Calculated properties

Crystal & Symmetry & System & Theory & Remark & Result \\
\hline
rutile-type tungsten dioxide (101) & - & t$_{film}$ = 9.4 Å & DFT-PBEsol & - & density of states within about 0.2 eV of the Fermi level 0.196 states/eV per atom \\
trigonal Ga$_{2}$AlBP$_{4}$ & P3m1, #156 & S atom occupying a P lattice site (next to 1 Al and 3 Ga), 1/16 substitution & DFT-PBEsol & - & substitution energy 0.16 eV \\
NaTlO2 & I41/amd & (001) surface, 9.4 Å film & WC & doubtful: it includes the strain energy of another functional's geometry & surface energy 0.92 J/m² \\
keatite (silica) & - & F atom occupying an O lattice site (site 1 of 3), 1/24 substitution & DFT (r2SCAN) & - & substitution energy 2.56 eV \\
tetragonal TaMo (100) & P4/nmm, #129 & t$_{film}$ = 6.4 Å & r2SCAN+SOC & doubtful: it includes the strain energy of another functional's geometry & surface energy 3.53 J/m² \\
triclinic In$_{5}$Al$_{2}$P$_{7}$ & P1, #1 & Ga atom occupying an In lattice site (site 3 of 5), 1/10 substitution & DFT (r2SCAN) & - & lattice constant a 4.062 Å; lattice constant b 7.033 Å; lattice constant c 12.19 Å; mean distance from the doped site to its 4 nearest neighbours 2.386 Å; change in volume per atom -1.664 % \\
tetragonal SrRh$_{2}$Ga$_{2}$ & I4/mmm, #139 & neutral N interstitial, 25-atom host supercell, chemical potentials taken from the elemental phases & DFT (r2SCAN) & - & defect formation energy 0.45 eV \\
tetragonal La$_{2}$Co$_{3}$CuAs$_{4}$ & P-4m2, #115 & - & hybrid DFT (HSE06) & - & energy of formation -0.82 eV per atom \\
trigonal ordered Hf$_{0.2}$Zr$_{0.8}$Se$_{1.4}$Te$_{0.6}$ & P3m1, #156 & neutral Hf on the Zr site (site 2 of 4), periodic cell with 45 atoms & HSE03 & - & density of states within about 0.4 eV of the Fermi level 0.161 states/eV per atom \\
tetragonal MoGaO$_{4}$ (110) & I4$_{1}$md, #109 & t$_{film}$ = 4.6 Å & HSE03 & doubtful: this k-mesh is coarse for a metal & electron affinity 4.72 eV \\
trigonal LiLuSTe & P3m1, #156 & - & r2SCAN+D3(BJ)+SOC & - & energy of formation -1.78 eV per atom \\
orthorhombic In$_{3}$As$_{2}$Sb (110) & Cmc2$_{1}$, #36 & t$_{film}$ = 13.0 Å & hybrid DFT (HSE06) & - & ionization potential 5.18 eV \\
ScZn3GaO6 & R3m & neutral Ga-on-Zn antisite (site 3 of 3), 33-atom cell, from the pure elements & hybrid DFT (HSE06) & doubtful: it includes the strain energy of another functional's geometry & defect formation energy 0.51 eV \\
tetragonal MgScCo$_{4}$B$_{4}$ & P4/mmm, #123 & neutral B on the Co site, periodic cell with 40 atoms & DFT (LDA) & - & density of states within about 0.4 eV of the Fermi level 0.467 states/eV per atom \\
monoclinic TlInTiF$_{6}$ (010) & Cm, #8 & t$_{film}$ = 6.0 Å & DFT (r2SCAN) & - & mean distance to the nearest neighbour 2.000 Å; distance between the film's outermost nuclei 5.183 Å; shortest distance between two atoms 1.826 Å \\
chalcopyrite zinc silicon phosphide & I-42d, #122 & Co atom occupying a Zn lattice site, 1/8 substitution & AM05 & doubtful: it includes the strain energy of another functional's geometry & substitution energy 1.14 eV \\